According to PBEsol, the (001) face of wolframite-type scandium tantalate (5.1-Å-thick slab) has a mean nearest-neighbor separation of 1.897 angstrom, a separation of the film's two opposite outermost atomic planes of 4.217 angstrom and a minimum distance between any two atoms of 1.827 angstrom.
According to PBE, the (001) face of CsI3 (cesium triiodide) [Pnma] (10.1-Å-thick slab) has a CBM depth below vacuum of 4.1 eV.
At the PBEsol level, ordered Hf0.5Ti0.5N [C2/m] shows a volume of 10 Å³ per atom.
According to PBEsol, the (010) face of ordered Hf0.5Ti1.5N [Amm2] (6.9-Å-thick slab) has an E_vac − E_F of 3.6 eV.
At the LDA level, arsenic at the selenium position (site 1 of 3) in Sn2Ge2SSe3 [Pm] (dopant: As, 8.33%) shows a computed E_LUMO − E_HOMO of 0.000 eV.
At the r2SCAN level, the (110) face of MoGeSi [I4mm] (6.9-Å-thick slab) shows an E_vac − E_F of 4.2 eV.
According to r2SCAN+SOC, the (11-20) surface of ZrWC2 [P-6m2] (6.2 Å film) has an E_vac − E_F of 3.8 eV.
According to r2SCAN, hafnium at the niobium position in A15 triniobium aluminide [Pm-3n] (1 of 24 replaced) has a unit-cell edge length a of 5.192 angstrom, a mean distance between the dopant and its 14 nearest neighbours of 3.045 angstrom and a relative change in volume per atom of 0.811 %.
According to PBE, the (100) face of KLaTi2O6 [I-42m] (5.5-Å-thick slab) has an ionization potential (IP) of 5.0 eV.
According to LDA, the (11-20) face of ZnSiN2 (zinc silicon nitride) [R3m] (9.1-Å-thick slab) has an ionization potential (IP) of 5.6 eV.
According to PET-MAD-S 1.6 (machine-learned potential), AlIn3Ga2P2Sb4 [C2] has a polycrystalline longitudinal elastic wave velocity v_l of 4.182 km s⁻¹, a polycrystalline shear wave velocity of 2.326 km s⁻¹ and a θ_D^el of 251.9 K.
According to MACE-MPA-0+D3(BJ) (machine-learned potential), a neutral magnesium monovacancy in MgCuO3 [R-3] (40-site supercell, all Δμ = 0 relative to the elemental phases) has a defect formation energy of 7.8 eV.